Calculated properties

Calculations on trigonal CGe₂Si₅ (space group P3m1, #156) with PET-OMat-S (machine-learned potential) (remark: without LO-TO splitting) yield an ω_max(Γ) of 606 cm⁻¹.

Calculations on trigonal CaCs₂O₂ (space group P3̄m1, #164) with PET-OMat-S+D3(BJ) (machine-learned potential) yield a modulus of rigidity (Hill average) of 34.72 GPa, a Hill-averaged Young's modulus of 69.29 GPa, a stiffness matrix element C11 of 83.56 GPa, a stiffness matrix element C12 of 21.72 GPa, a stiffness matrix element C13 of -3.69 GPa and a stiffness matrix element C33 of 37.43 GPa.

Calculations on NaIrS2 (space group P-3m1) with GAM yield a static relative permittivity of 12.1.

Calculations on cubic Co₂InTa (space group Fm3̄m, #225) with HSE12s yield a density of states within about 0.2 eV of the Fermi energy of 0.366 states/eV per atom, a DOS spin polarization near E_F of -28.46 % and a largest on-site spin moment of 1.881 μB.

With PBEsol, we obtain for hexagonal CsEuS₂ (space group P6₃/mmc, #194) a V/N of 29.3 A^3/atom.

With PET-OMat-S (machine-learned potential), we obtain for Al3B2As5 (space group R3m) (-1.2% biaxial strain in the (10-10) plane) a V/N of 19.3 A^3/atom.

With PBEsol, we obtain for tetragonal Ga₃MgSr (space group I4̄m2, #119) an E_f of -0.42 eV atom⁻¹.

With rVV10, we obtain for rock-salt GeTe a highest Γ-point phonon frequency of the simulation cell of 77.37 cm⁻¹.

Calculations on KAuSe (space group Cmcm) with PBEsol yield a conduction-band effective mass of 0.36 m0.

With PET-OMat-S (machine-learned potential), we obtain for GaAl4P4Bi (space group R3m) a modulus of rigidity (Hill average) of 35.28 GPa, a Hill-averaged Young's modulus of 90.02 GPa, a stiffness matrix element C11 of 115.8 GPa, a stiffness matrix element C12 of 43.45 GPa, a stiffness matrix element C13 of 37.39 GPa and a stiffness matrix element C33 of 135.1 GPa.

With B3LYP, we obtain for Cd6Se5S (space group P31m) (remark: doubtful: it includes the strain energy of another functional's geometry) a ΔH_mix relative to CdS (P63mc) and CdSe (P63mc) of 2.260 meV per atom.

With r2SCAN, we obtain for rhombohedral As₆In₇P (space group R3m, #160) (-1% axial strain in the [112̄0] direction) an average Poisson strain of 0.272 %.

With LDA, we obtain for orthorhombic GaSi (space group Amm2, #38) a density of states within about 0.2 eV of the Fermi energy of 0.417 states/eV per atom.

With PET-OMAD-S (machine-learned potential), we obtain for tetragonal Al₂PtRu₃Ti₂ (space group P4/mmm, #123) a V/N of 13.8 A^3/atom.

With vdW-DF2, we obtain for monoclinic ordered CaCd₁.₅Zn₀.₅O₃ (space group C2, #5) a conduction-band effective mass of 0.31 m0.

With r²SCAN+rVV10, we obtain for monoclinic Ba₂Br₅ClSr (space group Cm, #8) a V/N of 35.2 A^3/atom.

Calculations on trigonal Al₆C₆CaMg₂ (space group P3̄1m, #162) with r2SCAN yield a conduction-band effective mass of 0.43 m0.

Calculations on tetragonal GaN₂Ti (space group P4/mmm, #123) with rSCAN yield a calculated electronic band gap of 0.00 eV.

With PBEsol, we obtain for hexagonal ordered Li₃As₀.₅Sb₀.₅ (space group P6̄m2, #187) (remark: without LO-TO splitting) an ω_max(Γ) of 463 cm⁻¹.

With HISS, we obtain for Ge4O2SBr2 (space group C2/m) a calculated electronic band gap of 2.04 eV.

Calculations on monoclinic ordered Cd₀.₂₅Hg₀.₂₅Zn₀.₅Te₀.₅Se₀.₅ (space group P2, #3) with PBEsol yield an aggregate shear-wave velocity V_S of 1.722 km s⁻¹ and an elastic Debye temperature θ_D of 189.3 K.

With PET-OMat-S (machine-learned potential), we obtain for K4Na2PSb (space group P-6m2) a modulus of rigidity (Hill average) of 8.69 GPa, a Hill-averaged Young's modulus of 21.76 GPa, a stiffness matrix element C11 of 28.48 GPa, a stiffness matrix element C12 of 11.29 GPa, a stiffness matrix element C13 of 7.13 GPa and a stiffness matrix element C33 of 24.62 GPa.

With r2SCAN, we obtain for tetragonal Nb₂Ti (space group I4/mmm, #139) a V/N of 17.7 A^3/atom.

Calculations on rhombohedral AgCl₆CuInTl (space group R3, #146) with LDA (remark: doubtful: the cell and its end members may not have kept one structure) yield a ΔH_mix relative to TlCu₂InCl₆ (R3̄) and TlAg₂InCl₆ (R3̄) of 4.934 meV per atom.

Calculations on Li7TaO6 (space group R3) (-2.4% uniaxial strain along [0001]) with r2SCAN (remark: without LO-TO splitting) yield an ω_max(Γ) of 764 cm⁻¹.

Calculations on hexagonal CdSiSr (space group P6₃/mmc, #194) (at the lattice parameters of SrAgSi) with PET-MAD-S 1.6 (machine-learned potential) (remark: without LO-TO splitting) yield an ω_max(Γ) of 307 cm⁻¹.

Calculations on orthorhombic CaGa₂Se₂Te₂ (space group Cccm, #66) with PET-OMAD-S (machine-learned potential) yield a V/N of 27.4 A^3/atom.

With PET-OMAD-S (machine-learned potential), we obtain for trigonal Hg₄STe₅Zn₂ (space group P3m1, #156) a stiffness matrix element C44 of 11.60 GPa, a Hill-averaged Poisson ratio of 0.358, a longitudinal sound speed in the polycrystalline material of 2.967 km s⁻¹, an aggregate shear-wave velocity V_S of 1.395 km s⁻¹ and an elastic Debye temperature θ_D of 149.2 K.

Calculations on WTi2S5Te (space group P3m1) (on the lattice of WMo2S5Te) with LDA yield a density of states within about 0.2 eV of the Fermi energy of 0.600 states/eV per atom, a DOS spin polarization near E_F of 13.08 % and a largest on-site spin moment of 0.220 μB.

With PBEsol+DMFT, we obtain for tetragonal Cu₄Ti₃ (space group I4/mmm, #139) a largest local d moment surviving at long times in the paramagnet of 0.373 μB, an instantaneous d-shell moment (maximum over sites) of 1.698 μB and a mass enhancement m*/m of 1.332.

Calculations on tetragonal AgCuGa₂La (space group I4̄m2, #119) with PBEsol yield a stiffness matrix element C33 of 119.2 GPa, a stiffness matrix element C44 of 32.97 GPa, an isotropically averaged Drude plasma energy of 5.327 eV, a Drude plasma frequency for light polarized in the basal plane of 4.935 eV, a ħω_p,c of 6.036 eV and a ⟨ρλ⟩ (orientational average) of 11.58 10⁻¹⁶ Ω m².

With r2SCAN, we obtain for tetragonal NbRuZr (space group I4mm, #107) a density of states within about 0.2 eV of the Fermi energy of 0.388 states/eV per atom and a ⟨v_F⟩ of 6.022 10⁵ m/s.